{"compound": "TaN", "space_group": "Fm-3m, No. 225", "system": "free-standing 0.99 nm diameter [100] nanowire, longitudinal transport at 300 K, one 32-atom Ta16N16 unit per period", "method": "PBEsol on rescaled r²SCAN geometries", "remark": "not checked against measurements; functionals differ widely on its moments", "G_ball [G₀]": 9.51, "specific ballistic conductance G_b/A [×10¹⁵ S/m²]": 0.962, "ballistic conductance per unit area normalised by its bulk value": 0.641, "conductivity normalised by its bulk value at the same constant τ": 0.299}
{"compound": "Al3Ti", "space_group": "I4/mmm", "system": "free-standing 1.33 nm diameter [110] nanowire, D022 structure, 48 atoms per repeat, as Al36Ti12, 300 K, current along the wire", "method": "PBEsol on rescaled r²SCAN geometries", "remark": "not checked against measurements", "G_ball [G₀]": 6.10, "specific ballistic conductance G_b/A [×10¹⁵ S/m²]": 0.341, "ballistic conductance per unit area normalised by its bulk value": 0.697, "conductivity normalised by its bulk value at the same constant τ": 0.246, "majority-spin ballistic conductance fraction G_maj/(G_maj + G_min) [%]": 57}
{"compound": "Al3Hf", "space_group": "I4/mmm, No. 139", "system": "free-standing 0.48 nm diameter [110] nanowire, Al3Ti-type (D022), 6 atoms per axial period, composition Al4Hf2, 300 K, transport along the wire", "method": "PBEsol on rescaled r²SCAN geometries", "remark": "not checked against measurements; partly reconstructed from the ideal cut", "ballistic conductance at E − E_F = -0.2 eV [G₀]": 2.41, "ballistic conductance at E − E_F = -0.1 eV [G₀]": 1.72, "ballistic conductance at E − E_F = +0.1 eV [G₀]": 1.69, "ballistic conductance at E − E_F = +0.2 eV [G₀]": 1.58}
{"compound": "Pt2Si", "space_group": "I4/mmm", "system": "free-standing 0.45 nm diameter [100] nanowire, 4 atoms per repeat, as Pt2Si2, 300 K, current along the wire", "method": "RPBE on rescaled r²SCAN geometries", "remark": "not checked against measurements; gapped, so only thermal carriers conduct and the value is very unsure", "G_ball [G₀]": 0.151, "specific ballistic conductance G_b/A [×10¹⁵ S/m²]": 0.0727, "ballistic conductance per unit area normalised by its bulk value": 0.149, "conductivity normalised by its bulk value at the same constant τ": 0.0487}
{"compound": "TaC", "space_group": "Fm-3m", "system": "free-standing 1.01 nm diameter [100] nanowire, 32 atoms per repeat, as Ta16C16, 300 K, current along the wire", "method": "r²SCAN", "remark": "not checked against measurements", "G_ball [G₀]": 9.93, "specific ballistic conductance G_b/A [×10¹⁵ S/m²]": 0.964, "ballistic conductance per unit area normalised by its bulk value": 1.02, "conductivity normalised by its bulk value at the same constant τ": 0.706}
{"compound": "PtAl2", "space_group": "Fm-3m, No. 225", "system": "free-standing 0.58 nm diameter [100] nanowire, longitudinal transport at 300 K, one 9-atom Al6Pt3 unit per period", "method": "RPBE on rescaled r²SCAN geometries", "remark": "not checked against measurements", "ballistic conductance at E − E_F = -0.2 eV [G₀]": 2.01, "ballistic conductance at E − E_F = -0.1 eV [G₀]": 0.202, "ballistic conductance at E − E_F = +0.1 eV [G₀]": 0.379, "ballistic conductance at E − E_F = +0.2 eV [G₀]": 1.90}
{"compound": "Ti", "space_group": "P63/mmc, No. 194", "system": "free-standing 0.58 nm diameter [0001] nanowire, temperature 300 K, axial current flow, 7 atoms in the 1D unit cell", "method": "PBEsol on rescaled r²SCAN geometries", "remark": "not checked against measurements; partly reconstructed from the ideal cut; a lower magnetic state may have been missed", "ballistic conductance at E − E_F = -0.2 eV [G₀]": 1.50, "ballistic conductance at E − E_F = -0.1 eV [G₀]": 1.64, "ballistic conductance at E − E_F = +0.1 eV [G₀]": 2.56, "ballistic conductance at E − E_F = +0.2 eV [G₀]": 2.00}
{"compound": "PtAl", "space_group": "P213, No. 198", "system": "free-standing 2.1 nm diameter [100] nanowire, longitudinal transport at 300 K, one 116-atom Al58Pt58 unit per period", "method": "r²SCAN", "remark": "not checked against measurements; the k-mesh may miscount a channel", "G_ball [G₀]": 8.38, "specific ballistic conductance G_b/A [×10¹⁵ S/m²]": 0.188, "ballistic conductance per unit area normalised by its bulk value": 0.931, "conductivity normalised by its bulk value at the same constant τ": 0.330}
{"compound": "TaSi2", "space_group": "P6222", "system": "free-standing 0.47 nm diameter [0001] nanowire, 8 atoms per repeat, as Ta3Si5, 300 K, current along the wire", "method": "PBEsol on rescaled r²SCAN geometries", "remark": "not checked against measurements", "ballistic conductance at E − E_F = -0.2 eV [G₀]": 2.97, "ballistic conductance at E − E_F = -0.1 eV [G₀]": 2.94, "ballistic conductance at E − E_F = +0.1 eV [G₀]": 1.05, "ballistic conductance at E − E_F = +0.2 eV [G₀]": 0.979}
{"compound": "Nb3Al", "space_group": "Pm-3n, No. 223", "system": "free-standing 0.42 nm diameter [100] nanowire, longitudinal transport at 300 K, one 4-atom AlNb3 unit per period", "method": "PBEsol + non-self-consistent spin-orbit coupling on rescaled r²SCAN geometries", "remark": "not checked against measurements; gapped, so only thermal carriers conduct and the value is very unsure", "G_ball [G₀]": 0.0013, "specific ballistic conductance G_b/A [×10¹⁵ S/m²]": 0.0007, "ballistic conductance per unit area normalised by its bulk value": 0.0008, "conductivity normalised by its bulk value at the same constant τ": 0.0005}